cubic ZnS by WC => ΔE relative to P63mc (form 1) 0.24 meV atom⁻¹
BaSrZr2O6 (space group Imm2, orthorhombic), at 20 GPa by DFT-LDA (remark: doubtful) => mh* (harmonic average over directions) 5.865 m_e